a-SiO₂ surface at a coverage of 4.1 OH/nm², gain peak (mostly the O-H stretch of hydrogen-bonded OH bonded to Si) in the infrared difference spectrum (after less before, reacting groups only, field normal to the surface, 20 cm-1 line width) of the step O-H* + SiH3(NiPr2) → O-SiH3* + HNiPr2, in-plane cell area of 1.5 nm² by r2SCAN+rVV10 (remark: such values missed their lab check in r2SCAN+rVV10; one small patch, and a learned potential made the glass; the product may have lower forms) -> harmonic wavenumber 3599 cm⁻¹
beta-Si₃N₄ (P6₃/m), Mg_Si-Ti_Si pair, charge -2, C1 symmetry, local vibrational mode: the 2nd highest of 4, mostly of atoms other than the defect's Mg by r²SCAN (remark: may lie within the host's longitudinal optical band) -> harmonic wavenumber 1186 cm⁻¹, harmonic wavenumber after ¹⁴N → ¹⁵N isotope substitution at an N site 1.94 Å from the defect Mg atom 1159 cm⁻¹
Si(100)-(2×1) with the dangling bond of each dimer atom saturated by H, band of the antisymmetric Al-C stretch of CH3 bonded to Al (mixed with the rock of CH3 bonded to Al; one mode per cell) at the reacting site after the step Si-H* + AlMe3 → Si-AlMe2* + CH4, in-plane cell area of 1.2 nm² by rev-vdW-DF2 (remark: the product may have lower forms) -> harmonic wavenumber 679 cm⁻¹